{"formula": "bare m-HfO₂(1̄11) surface", "case": "F atom (in F4W; bonded to W; F-W 1.84 Å) of the adsorbed product of the step WF5* → WF4* + F* (earlier: WF6 dissociates at its bond to F), at a coverage of 0.76/nm²", "xc": "HSE06 ΔSCF on r2SCAN+rVV10 geometries", "remark": "its lab check passed, but had no case like this; the product may have lower forms", "F 1s BE (vs. E_vac of the adsorbate-free surface, one-point calibration to experiment) [eV]": 691.09}
{"formula": "hydroxylated monoclinic ZrO2(-111), with 4.5 bridging OH per nm²", "case": "F atom (bonded to C; one of 7 alike) of intact adsorbed octafluorocyclobutane, coverage 0.75 per nm²", "xc": "HSE06 ΔSCF on r2SCAN+rVV10 geometries", "remark": "its lab check passed, but had no case like this", "F 1s BE (vs. E_vac of the adsorbate-free surface, one-point calibration to experiment) [eV]": 694.24}